First-principles data

Formula  Space group  Case  Method  Remark  M_tot per cell [μB]  Largest on-site spin moment [μB]
VCoSi  F-43m  neutral V-on-Si antisite, 24-atom cell  DFT (r2SCAN)  -  0.938  0.512
Rb2MnS2  Ibam  Bi substitutional on Mn (BiMn), substituted fraction x = 1/6  PW91  not the ground state  26  4.372
ordered Sn0.1Si0.9  Cm  neutral vacant Si site (VSi) (site 5 of 9), supercell of 30 atoms  DFT (LDA)  doubtful  0.220  0.018
Sb2SeTe2  -  Br substitutional on Se (BrSe) in a sheet, 25% Br-doped, at an in-plane biaxial strain of +0.75%  DFT (PBEsol)  doubtful: the moment doesn't fit the electron count, so bands are partly filled on this k-mesh  0.558  0.029
TiO2  P3121  neutral Ti vacancy, 27-atom cell  DFT (PBEsol)  -  2  0.379
ordered CdS0.5Se0.5  P3m1  Ag substitutional on Cd (AgCd) (site 2 of 6), Ag doping level: 5.56%  hybrid DFT (HSE06)  doubtful  0.000  0.000
Zn2GaAl3O8  R-3m  neutral vacant Zn site (VZn), supercell of 28 atoms  BLYP  -  2  0.459
Ga4TeSe3  P3m1  Si substituting for Ga (site 4 of 4), 25% Si  DFT (r2SCAN)  doubtful  0.109  0.024
orthorhombic FeS2  -  Cl substitutional on S (ClS), doped at 1 in 16, biaxially strained by +2% in the (001) plane  RPBE  -  0.999  0.303
monoclinic NaOH  -  F substitutional on O (FO), 12.5% F doping, +0.75% biaxial strain in the (010) plane  revPBE  -  1  0.555
defect chalcopyrite CdGa2Se4  -  neutral vacant Ga site (VGa) (site 1 of 2), supercell of 35 atoms  DFT (r2SCAN)  -  1  0.128
marcasite-type RuSb2  Pnnm  neutral Ru-on-Sb antisite, 24-atom cell  DFT (PBEsol)  doubtful: the moment doesn't fit the electron count, so bands are partly filled on this k-mesh  0.576  0.318